Calculated properties

| formula | space group | case | method | remark | result |
|---|---|---|---|---|---|
| cubic lanthana | - | point defect As_La, on the 8a site with 6 O neighbours at a mean 2.45 Å | HSE06 | a further charge may be stable | highest stable charge state 2 e; minimum stable charge state 0.00 e |
| alpha-calcium fluoride | - | point defect Coᵢ | r²SCAN with HSE06 band edges | a lower state may be missing; the carriers may be the host's own; a charge may not be stable; a further charge may be stable | highest stable charge state 3 e |
| BiSbTe₃ | #10 | point defect Co_Bi, an ordered alloy | DD-RSH-CAM | a further charge may be stable; this method missed its lab check | highest stable charge state 0.00 e; minimum stable charge state -1 e |
| ordered Hf₀.₅Zr₀.₅O₂ | #2 | point defect Ptᵢ, an ordered alloy | r²SCAN with HSE06 band edges | a further charge may be stable; a lower state may be missing | highest stable charge state 4 e; minimum stable charge state -2 e |
| silicon carbodiimide nitride | #41 | point defect Sn_Si | r²SCAN with HSE06 band edges | a further charge may be stable | highest stable charge state 0.00 e; minimum stable charge state -2 e |
| rutile GeO2 | P42/mnm | Er on Ge's site | HSE06 | a further charge may be stable; not checked against measurements | highest stable charge state 0.00 e; minimum stable charge state -1 e |
| GaAl3P4 | P-43m | As on Ga's site, an ordered alloy | DD-RSH-CAM | - | highest stable charge state 2 e; minimum stable charge state 0.00 e |
| ordered In₀.₅Al₀.₅P | #115 | point defect Hᵢ | HSE06 | a lower state may be missing | highest stable charge state 1 e; minimum stable charge state -1 e |
| zinc-blende BAs | - | Br on As's site | DD-RSH-CAM | - | highest stable charge state 2 e; minimum stable charge state 0.00 e |
| MgZnO2 | Pmc21 | Ir on Mg's site, an ordered alloy | HSE06 | a further charge may be stable | highest stable charge state 3 e |
| paraguanajuatite (bismuth(III) selenide) | - | point defect Co_Bi | r²SCAN+rVV10 with HSE06 band edges | this method missed its lab check | highest stable charge state 0.00 e; minimum stable charge state -1 e |
| ordered GeSe₀.₂₅S₀.₇₅ | #2 | point defect Hf_Ge, an ordered alloy, on the 2i site with 3 S neighbours at a mean 2.44 Å | HSE06 | a further charge may be stable | highest stable charge state 2 e; minimum stable charge state 0.00 e |